{"formula": "YScN2", "sg": "P3m1", "xc": "PBEsol", "remark": "without LO-TO splitting", "top optical phonon [cm⁻¹]": 547}
{"formula": "LiNbO3-type LiOsO3", "sg": "R3c", "xc": "PBEsol", "remark": "without LO-TO splitting", "top optical phonon [cm⁻¹]": 703}